Computed values

Compound & System & Functional & Remark & d$_{min}$(Al–H) [angstrom] & Al-H bond length (max) [angstrom] & d_Al-N [angstrom] & Length of the shortest bond from aluminum to surface copper [angstrom] & Longest Al–Cu bond length to the surface [angstrom] & Height z (z = 0 at the top heavy atom of the adsorbate-free surface) [angstrom] \\
\hline
bare Cu(111) & Al atom (in C3H11AlN; bonded to 2 H and N, and to 3 Cu of the surface) of reacted AlH3(NMe3) (split into C3H11AlN (on Cu) and H (on Cu)), coverage 1.14 per nm² & r2SCAN+rVV10 & other products may be lower & 1.60 & 1.77 & 2.07 & 2.44 & 2.53 & 2.1 \\